Calculated properties

When an O atom (in C4H12NO3Si; bonded to H and O; donating an H bond to O) of the adsorbed product of the step O-SiH2(NEt2)* + O3 → O-SiH(NEt2)(OOOH)* (earlier: SiH2(NEt2)2 binds at O-H and loses NEt2 as HNEt2) on OH-terminated α-cristobalite SiO<sub>2</sub>(101) bearing 4.9 single Si–OH groups per square nanometer (areal coverage of 0.61 per square nanometer) is calculated with r2SCAN on r2SCAN+rVV10 geometries (remark: the product may have lower forms; less sure, as electrons probably drifted into a level that the hole pulls down), the final-state partial charge on O from Bader analysis, including the charge of the core hole is -0.36 e and the number of electrons gained by the adsorbate on core-hole formation from Bader analysis, which overestimates the charge transfer is 0.11.
We ran r2SCAN molecular dynamics on the recoil ejection of HfCl3 from the surface of initially clean a-HfO<sub>2</sub> carrying 5.0 HCl per square nanometre (E<sub>kick</sub> = 11.77 eV away from the surface along its normal, on HfCl<sub>3</sub> as a whole incl. bridging ligands, single run, 3 Hf-O and 2 Cl-Hf anchoring bonds, Hf 2.27 Å below the topmost atom, 1.19 nm² cell, 0 K, fragment tracked as kicked atoms with attached ligands, dissociated ones removed) (remark: may be off, as the trajectory didn't conserve energy well; a learned potential made the glass) and found that its kinetic energy of the departing fragment along the surface normal at t = 231.97 fs is 1.73 eV, its kinetic energy of the departing fragment along the surface normal at t = 280.81 fs is 1.46 eV and its kinetic energy of the departing fragment along the surface normal at t = 336.7 fs is 1.09 eV.
When an N atom (bonded to 2 C and Ta, and to Mo of the surface; one of 3 alike) of intact adsorbed Ta(NMe2)5 on uncovered (110) face of molybdenum (areal coverage of 0.89 per square nanometer) is calculated with RPBE ΔSCF on r2SCAN+rVV10 geometries (remark: not checked against measurements; partly dissociated, with a bond stretched by over 18%; at best metastable, as a reacted form is lower), the core-level N 1s binding-energy shift (relative to N bonded to 2 C and Ta in gaseous Ta(NMe2)5, a mean over 5 such atoms, after adding the adsorbate-free surface's work function) is 0.17 eV.
When interstitial H in calcium fluoride (CaF<sub>2</sub>) (space group Fm-3m, no. 225) (charge +1, D2h symmetry, local vibrational mode: the 3rd highest of 3, a bend or wag of H across its bonds to F and F) is calculated with r2SCAN meta-GGA, the change in harmonic wavenumber upon deuteration at the defect's H site is -273.0 cm^-1 and the H/D wavenumber ratio in the harmonic approximation on deuteration of the defect is 1.370.
When interstitial Fe in rhombohedral lanthanum aluminate (space group R-3c, no. 167) is calculated with G₀W₀@r2SCAN + r2SCAN relaxation energies (remark: a lower state may be missing; less sure for a partly filled d or f shell; r2SCAN misplaces the host's 4f levels; the host's gap may be too narrow; not converged with the cell's size; not checked against measurements), the (+1/0) CTL above the VBM is 3.90 eV.
When monoclinic (P21/c) HfO2 with Tb on 6.25% of the cation sites and compensating vacancies on 1.56% of the O sites (stress-free, one quasi-random Hf30Tb2O63 cell) is calculated with HSE06 hybrid DFT (remark: not checked against measurements; 4f levels left out), the calculated band-gap energy (counting any defect levels) is 5.47 eV.
When the band of the bend of IrH bonded to 9 Ir (the higher in wavenumber of 2 such; one mode per cell) at the reacting site after the step H2 → H* + H* (H2 dissociates at a bond to H) on bare Ir(111) (1.0 nm² cell) is calculated with DFT (PBEsol) (remark: such values missed their lab check in r2SCAN+rVV10; the product may have lower forms), the harm. freq. is 421 cm^-1.
We ran r2SCAN meta-GGA on an O atom (bonded to 1 Ga and 2 Zn; 2.94 Å from the defect) at interstitial H (charge +1; as a hydroxyl; nearest metals Zn at 2.5 Å, Zn at 2.5 Å, Zn at 2.6 Å, Ga at 3.1 Å and In at 3.6 Å) in a-In–Ga–Zn–O with cation ratio In:Ga:Zn = 1:3:6 (remark: such values missed their lab check; a learned potential made the glass; includes a lasting rearrangement of the glass) and found that its ¹⁷O quadrupole coupling constant (C_Q) is 4.53 MHz and its EFG asymmetry parameter η is 0.76.
We ran rev-vdW-DF2 on the band of the bend of OH bonded to two Al (mixed with the Mo-F stretch of F bonded to Mo; the 4th highest in wavenumber of 4 such; one mode per cell) at the reacting site after the step O-H* + MoF6 → O-MoF5* + HF on hydroxylated alpha-Al<sub>2</sub>O<sub>3</sub> (0001) carrying 15.3 × 10¹⁴ bridging OH/cm² (cell area 1.4 nm²) (remark: not checked against measurements; the product may have lower forms; less sure, as it couples to atoms that were held) and found that its I<sub>IR</sub> per cell (E ⊥ surface) is 2.8 km/mol.
When gaseous CoCp(NMe3) (name: (cyclopentadienyl)(trimethylamine)cobalt) is calculated with r2SCAN-D4//ωB97X-D3(BJ) (remark: not checked against measurements; the ion is at best metastable), the negative-ion vertical detachment energy (ion made up of loosely held fragments) is 1.20 eV.
When a freestanding 0.23-nm-thick (112)-oriented thin film of Al<sub>3</sub>Hf (space group I4/mmm, no. 139) (D0₂₂ (tI8) structure, 1 atomic layer) is calculated with r2SCAN meta-GGA (remark: not checked against measurements; the relaxation wasn't fully converged; magnetic here, unlike the bulk, perhaps spuriously), the excess energy with respect to bulk at 0 K is 1.546 eV atom⁻¹ and the excess energy normalized by the nominal surface area at 0 K is 1.71 J/m2.
When the reaction HCl* → Cl* + H* on Si-terminated NbSi<sub>2</sub>(10-12) precovered with 13.7 F per nm² (surface cell area 1.53 nm²) is calculated with rev-vdW-DF2 (remark: the surface itself rearranges; the layer rearranges into a higher form than its reference, and a lower one may exist; may include a further rebuilding of the surface), the Cl-H bond length in the transition state (breaking bond) is 1.44 Å, the abs(ν<sub>imag</sub>) at the TS, rigid slab is 107 cm^-1, the Q<sub>ads</sub>^TS (Bader, net) is -0.13 e and the ZPE correction to E<sub>a</sub>,fwd is -0.05 eV.
We ran r2SCAN+rVV10 on one H atom on free-standing monolayer 1H-MoS<sub>2</sub> with two S vacancies, one in each face and as close as they can be (at the top of the permeation barrier) and found that its total spin moment M<sub>s</sub> is 1 μB.
When a Si dangling bond (backed by two O and one Si) with added Cl near the interface of SiO2 on Si(001) (model 2) (within non-crystalline SiO<sub>2</sub>, 0.9 Å from interface no. 1) is calculated with r2SCAN meta-GGA (remark: one site in one model; shallow levels aren't counted; a lower structure may be missing), the most stable charge state over the full Si bandgap is 0.00 e.
We ran binary-encounter-Bethe (BEB) theory on G0W0 levels//ωB97X-D3(BJ) on gaseous InCl3(py) (name: trichloro(pyridine)indium) (remark: not checked against measurements) and found that its Maxwellian electron-impact ionization rate coefficient at T<sub>e</sub> = 2 eV is 5.8e-16 m³/s, its Maxwellian electron-impact ionization rate coefficient at T<sub>e</sub> = 3 eV is 5.2e-15 m³/s, its Maxwellian electron-impact ionization rate coefficient at T<sub>e</sub> = 5 eV is 3.5e-14 m³/s and its Maxwellian electron-impact ionization rate coefficient at T<sub>e</sub> = 10 eV is 1.9e-13 m³/s.
We ran r2SCAN meta-GGA on C bound to the Ni vacancy in nickel monosilicide (NiSi) (space group Pnma, no. 62) (4 Si and 1 Ni around the carbon atom) and found that its QTAIM atomic charge q(C) is -2.54 e and its V<sub>Bader</sub>(C) is 13.9 Å3.